Calculated properties

Q: What does PBEsol give for the type A step edge (close-packed, square-microfaceted) on the titanium-terminated (111) face of titanium(III) nitride (TiN) (Fm-3m, cubic) (vicinal (113), terrace width = 4.3 Å, step height = 1 layer, unreconstructed, minimum-energy edge termination (PBEsol, midpoint μ), CN_min = 3 (N), N excess vs bulk + terraces = 1.3 atoms/period)?
A: The lowering of the step energy by relaxation (per period) is 753 meV, the number of missing neighbours per period (within 2.53 Å, beyond the terraces') is 0.00, the step period is 2.98 Å and the step height is 2.43 Å.